DFT results

When AgAlMgTe$_{3}$ (#8) is calculated with SCAN, the electron effective mass is 0.17 m0.

We ran WC on BaF$_{6}$S (#5) and found that its electron effective mass is 2.42 m0.

When Cs$_{2}$FRbTe (#123) is calculated with DFT-PBEsol, the electron effective mass is 0.28 m0.

We ran DFT (LDA) on Cd3Zn3S5Se (P3m1) and found that its electron effective mass is 0.11 m0.

When AgCu$_{2}$Te$_{4}$V (#111) is calculated with DFT (LDA), the electron effective mass is 1.71 m0.

When Ga$_{3}$In$_{3}$SSe$_{5}$ (#8) is calculated with r²SCAN+D3(BJ), the electron effective mass is 0.16 m0.

When Sn$_{2}$SrTe$_{3}$ (#164) is calculated with TM, the electron effective mass is 0.18 m0.

When AsCdGaSe (#160) is calculated with HISS+SOC, the electron effective mass is 0.08 m0.

We ran TASK on Ba2PtO4 (Cmmm) (remark: doubtful) and found that its electron effective mass is 5.77 m0.

When Na2PbBr4 (Cmmm) is calculated with DFT (r2SCAN), the electron effective mass is 0.57 m0.

When MgPb$_{3}$SnTe$_{5}$ (#160) is calculated with DFT-PBEsol (remark: doubtful), the electron effective mass is 0.17 m0.

We ran r²SCAN+D3(BJ) on CaAgI2Br (C2) and found that its electron effective mass is 0.33 m0.

When AlNaO$_{8}$Se$_{2}$ (#12) is calculated with DFT-PBEsol, the electron effective mass is 0.56 m0.

When AcAg$_{2}$LaSe$_{4}$ (#10) is calculated with DFT-PBEsol, the electron effective mass is 0.18 m0.

We ran DFT (r2SCAN) on CoCu$_{2}$I$_{4}$ (#121) (remark: doubtful) and found that its electron effective mass is 2.22 m0.

When Pb$_{5}$S$_{2}$Se$_{2}$Te (#160) is calculated with DFT-PBEsol (remark: doubtful: the gap is so narrow that the bands may be inverted), the electron effective mass is 0.11 m0.

We ran mTASK on Ag$_{2}$HgS$_{4}$Si (#121) and found that its electron effective mass is 0.27 m0.

When Mg$_{4}$SSe$_{2}$Te (#12) is calculated with DFT (LDA) (remark: doubtful), the electron effective mass is 0.27 m0.

When Ge$_{3}$In$_{2}$K$_{2}$O$_{12}$Si (#1) is calculated with DFT (r2SCAN), the electron effective mass is 0.36 m0.

We ran DFT (r2SCAN) on Pb$_{2}$SSe$_{2}$Sn (#164) (remark: doubtful: the gap is so narrow that the bands may be inverted) and found that its electron effective mass is 0.12 m0.

When Cu2CdSiS2TeSe (P1) is calculated with HLE17, the electron effective mass is 0.20 m0.

When HgN2 (C2/m) is calculated with DFT-PBEsol, the electron effective mass is 0.15 m0.

We ran DFT-PBEsol on Br$_{3}$CdClK$_{2}$ (#8) and found that its electron effective mass is 0.34 m0.

When AgS$_{2}$Sc (#156) is calculated with DFT-PBEsol, the electron effective mass is 0.82 m0.

When GaAl4P2As3 (Imm2) is calculated with DFT-PBEsol (remark: doubtful), the electron effective mass is 0.37 m0.

We ran hybrid DFT (HSE06) on BaO$_{3}$Pd (#182) (remark: doubtful) and found that its electron effective mass is 1.86 m0.

When FeRuSiZr (#216) is calculated with DFT (r2SCAN) (remark: doubtful), the electron effective mass is 0.72 m0.

When BBe$_{2}$F$_{2}$FrO$_{3}$ (#155) is calculated with rSCAN, the electron effective mass is 0.45 m0.

We ran hybrid DFT (HSE06) on CaIn2O4 (Fd-3m) and found that its electron effective mass is 0.32 m0.

When Al$_{2}$BiLiO$_{6}$ (#146) is calculated with WC, the electron effective mass is 0.31 m0.

We ran DFT-PBEsol on HfO$_{4}$Pt (#109) and found that its electron effective mass is 0.99 m0.

We ran DFT (LDA) on As$_{2}$Ga$_{5}$InP$_{4}$ (#156) and found that its electron effective mass is 0.07 m0.